Simulation summary

| Compound | System | Method | Remark | Result |
|---|---|---|---|---|
| bare NiSi (010) substrate (Pnma axes, b < a, c) | surface Si atom (bonded to 4 Ni and Si, and to F of the adsorbate; 0.1 Å above the adsorbate-free surface's top heavy atom) beside reacted CH2F2 (split into CH2F (on Si) and F (on Si)), adsorption density 0.89 nm⁻² | r2SCAN ΔSCF on r2SCAN+rVV10 geometries | its lab check passed, but had no case like this; the thin slab distorts; the surface is metastable, as it has a lower form; other products may be lower | Si 2p3/2 core-level binding energy relative to EF (calibrated against one experimental peak) 100.05 eV; silicon 2p3/2 core-electron binding energy shift (ΔCEBE) from the same level in the substrate 0.49 eV; Si 2p3/2 initial-state shift vs. the substrate line 0.21 eV; relaxation contribution to the Si 2p3/2 chemical shift with respect to the substrate peak 0.28 eV |
| amorphous SiO2 with 4.1 OH groups/nm² | Si atom (in C7H18NSi, which has no bond to the surface; bonded to N and 3 C) of reacted trimethyl(pyrrolidino)silane (turned into C7H18NSi (with H from the slab, with no bond to the surface)), adsorption density 0.69 nm⁻² | r2SCAN ΔSCF on r2SCAN+rVV10 geometries | its lab check passed, but had no case like this; one small patch, and a learned potential made the glass; the surface is metastable, as it has a lower form; other products may be lower | Si 2p3/2 XPS peak position on a binding-energy scale zeroed at the adsorbate-free surface's vacuum level and calibrated with one measured line 107.03 eV; silicon 2p3/2 core-electron binding energy shift (ΔCEBE) from the same level in the substrate -1.83 eV; Si 2p3/2 initial-state shift vs. the substrate line -1.54 eV; relaxation contribution to the Si 2p3/2 chemical shift with respect to the substrate peak -0.29 eV |